Simulation summary

r²SCAN+D3(BJ)+SOC predicts that As substituting for S (site 4 of 4) in Ta2NbWS8 in Pmm2 (1 in 32) (remark: doubtful: it includes the strain energy of another functional's geometry) has a substitution energy E_sub of 2.45 eV.
PBEsol+D3(BJ) gives the Zn_Li defect (site 1 of 2) in rhombohedral NaLi2InF6 in R3 (1 out of 8) (remark: doubtful: it includes the strain energy of another functional's geometry) a substitution energy E_sub of 3.53 eV.
DFT-LDA predicts that the Sb_Te defect (next to 3 Cd and 1 Zn) in orthorhombic Cd5ZnTe6 in I222 (1 out of 12) (remark: doubtful: it includes the strain energy of another functional's geometry) has a substitution energy E_sub of 1.21 eV.
DFT-LDA gives the Cd_Mg defect in monoclinic MgLaNi2As2 in C2/m (1 out of 4) (remark: doubtful: it includes the strain energy of another functional's geometry) a substitution energy E_sub of 1.06 eV.
DFT (PBEsol) gives Cs substituting for Ba in scheelite-type BaWO4 in I41/a (1 in 4) a substitution energy E_sub of 5.71 eV.
HSE06 hybrid DFT gives the Al_Cd defect in tetragonal K2NaCdF6 in I4/m (1 out of 4) (remark: doubtful: it includes the strain energy of another functional's geometry) a substitution energy E_sub of -9.91 eV.
HSE06 hybrid DFT predicts that the Cu_Cd defect in rock-salt CdO (1 out of 16) has a substitution energy E_sub of 1.38 eV.
r²SCAN+rVV10 predicts that the Fe_Cu defect in orthorhombic La2CuO4 in Cmce (1 out of 4) (remark: doubtful: it includes the strain energy of another functional's geometry) has a substitution energy E_sub of -1.41 eV.
MACE-MPA-0 (machine-learned potential) predicts that the Zr_Hf defect (site 1 of 2) in rhombohedral CaHf4S8 in R-3m (1 out of 8) has a substitution energy E_sub of -0.06 eV.
r²SCAN+SOC predicts that the Br_Se defect in tetragonal Pd5InSe in P4/mmm (1 out of 4) (remark: doubtful: it includes the strain energy of another functional's geometry) has a substitution energy E_sub of 1.54 eV.
MACE-MPA-0 (machine-learned potential) gives Au substituting for Ag in NaAg3S2 in Fd-3m (1 in 12) a substitution energy E_sub of 0.06 eV.
r2SCAN meta-GGA gives the Nb_In defect in chalcopyrite AgInSe2 (1 out of 8) a substitution energy E_sub of 0.81 eV.